compound  space group  functional  remark  excess enthalpy over a mechanical mixture of R3̄m Hf₂MnCo₃ and R3̄m Hf₂MnFe₃ [meV atom⁻¹]
Hf₄Mn₂FeCo₅  C2/m, no. 12  HSE06 hybrid DFT  doubtful: it includes the strain energy of another functional's geometry  -2.007
Hf₄Mn₂Fe₅Co  C2/m, no. 12  HSE06 hybrid DFT  doubtful: it includes the strain energy of another functional's geometry  -12.29